Computed values

formula, case, functional, remark, "Si 2p3/2 binding energy (referenced to the vacuum level of the adsorbate-free surface, calibrated to one measured line) [eV]", Si 2p3/2 BE shift from the substrate signal [eV]
"Si(111), with one H on each top Si atom", "surface Si atom (bonded to 2 Si, and to 2 O of the adsorbate; 0.7 Å above the adsorbate-free surface's top heavy atom) beside reacted H2O2 (split into 2 × OH (on Si)), coverage 0.87 per nm²", HSE06 ΔSCF on r²SCAN+rVV10 geometries, other products may be lower, 105.59, 1.53